Calculated properties

ωB97M-V/SMD//B3LYP-D4 run on intermediate in the aqueous cleavage of the B-F bond of [B(OH)2F-F]⁻ by water, 3 further explicit waters, in pure water, dissociative path; at this point: with the bond broken and nothing in its place finished: intrinsic atomic orbital charge on the central B = 1.05 e, intrinsic atomic orbital charge on the leaving F = -0.65 e